Simulation summary

[ωB97M-V//ωB97X-D3(BJ)] the gas-phase ion-pair formation e⁻ + PBr3 → PBr2⁺ + Br⁻ + e⁻ (remark: not checked against measurements): thermochemical onset at 0 K = 7.67 eV
[r2SCAN+rVV10] wurtzite AlN with Be on 12.5% of the cation sites and Ge on 12.5% of the cation sites, stress-free, one quasi-random Al36Be6Ge6N48 cell (remark: this method missed its lab check): electromechanical coupling factor kt² = 4.6 %
[r2SCAN+rVV10] substrate-free MoS₂ monolayer with sulfur vacancies on 1/16 of its top-face S sites and adsorbed AlCl₃, undissociated, 0.72 molecules/nm²: substrate deformation energy E_def,sub = 0.02 eV, energy cost of distorting the adsorbate from its free geometry to its adsorbed geometry = 0.27 eV, E_int between the deformed adsorbate and surface = -1.15 eV, change in nonlocal dispersion energy on adsorption = -0.37 eV, ΔE_ZPE on adsorption = 0.02 eV, maximum harmonic frequency of the adsorbate = 573 cm-1
[optB88-vdW//rev-vdW-DF2] reaction Ti(N(CH3)2)* + H* → Ti* + HN(CH3)2* on Al-terminated Al3Ti(110) (remark: this method puts whole depositions too far uphill; the program warned about an electronic state): energy change of the surface reaction, each species adsorbed on its own = 0.58 eV
[r2SCAN] a-InGaZnO (In:Ga:Zn = 1:3:6), H atom (neighbours Zn at 1.81 Å (which has 4 O); nearest O at 2.33 and 2.39 Å) with the most spin in its sphere at interstitial H (charge 0; as H on metal; nearest metals Zn at 1.8 Å, Zn at 2.4 Å, Ga at 2.7 Å, Ga at 2.8 Å and In at 3.3 Å) (remark: a learned potential made the glass; the structure isn't a minimum in HSE06; this form is never the stable one in HSE06): s contribution to the local spin moment in the PAW sphere = 0.270 electrons
[r2SCAN] periclase (MgO), Vac_Mg–B_Mg center, most stable configuration of each charge state (remark: not checked against measurements): lowest principal value of the force dipole tensor at defect charge q = +1, Fermi level at the top of the valence band (positive when it dilates the crystal) = 0.4 eV, middle principal elastic dipole moment at charge +1, Fermi level at VBM (sign convention: positive expands the crystal) = 4.9 eV, largest eigenvalue of the defect force-dipole tensor at charge +1, with the Fermi level at the valence band edge (positive when the defect expands the lattice) = 10.6 eV
[RPBE-D3//r2SCAN+rVV10] Hf(NMe2)4 adsorbed on hydroxylated monoclinic HfO2(001), with 7.6 bridging OH per nm², coverage 0.95 per nm², intact (remark: not checked against measurements; at best metastable, as a reacted form is lower in r2SCAN+rVV10): E_ad (negative values indicate attraction to the surface) = -1.65 eV
[PBEsol] IrTe₂ (P3̄m1), relaxed using the r2SCAN functional (remark: without dispersion, so weakly bound layers or chains may lie too far apart): ballistic-limit conductance per cross-sectional area, current crossing the (0001) plane = 0.439 ×10¹⁵ S/m², ballistic-limit conductance per cross-sectional area, current crossing the (101̄0) plane = 0.614 ×10¹⁵ S/m², ballistic-limit conductance per cross-sectional area, current crossing the (112̄0) plane = 0.611 ×10¹⁵ S/m², ballistic-limit conductance per cross-sectional area, current crossing the (101̄1) plane = 0.570 ×10¹⁵ S/m²
[PBE0-D3(BJ)//ωB97X-D3(BJ)] gas-phase dissociative ionization e⁻ + AlMe2(NHtBu) → AlMe2 + NHtBu⁺ (rearranged) + 2 e⁻ (remark: not checked against measurements): thermochemical onset at 0 K = 9.10 eV
[scalar-relativistic ωB97M-V] isolated neutral Br–Ta atom pair, unrestricted formalism, lowest electronic state obtained (remark: unlike r2SCAN's): net unpaired electron count at an internuclear distance of 0.4 Å = 0.00, net unpaired electron count at an internuclear distance of 1.3 Å = 2, net unpaired electron count at an internuclear distance of 1.4 Å = 2, net unpaired electron count at an internuclear distance of 1.5 Å = 2, net unpaired electron count at an internuclear distance of 1.6 Å = 2, net unpaired electron count at an internuclear distance of 1.8 Å = 2
[rev-vdW-DF2//r2SCAN+rVV10] AlN(101̄0) passivated with NH₂ on Al and H on N, one on each top-layer atom, reaction N-H* + ZrCp(NMe2)3 → N-Zr(C5H5)(NMe2)2* + HNMe2 (first ligand exchange), 0.93 nm² surface cell (remark: r2SCAN+rVV10 missed its lab check on barriers; includes a rearrangement after desorption): max(E_j − E_i) over all states i and later states j of the reaction path, including the desorbed state = 1.05 eV
[r2SCAN ΔSCF on r2SCAN+rVV10 geometries] clean (110) surface of molybdenum, surface Mo atom (bonded to 10 Mo, and to C of the adsorbate; level with the adsorbate-free surface's top heavy atom) beside intact adsorbed Mo(C6H6)2, adsorption density 0.89 nm⁻² (remark: its lab check passed, but had no case like this; partly dissociated, with a bond stretched by over 18%; at best metastable, as a reacted form is lower): Mo 3d5/2 core-level binding energy (CLBE, Fermi-level reference, aligned to one measured peak) = 227.76 eV, ΔE_B(Mo 3d5/2) relative to the substrate line = -0.13 eV, initial-state component of the Mo 3d5/2 binding energy shift with respect to the substrate line = -0.02 eV, Mo 3d5/2 final-state shift vs. the substrate line = -0.11 eV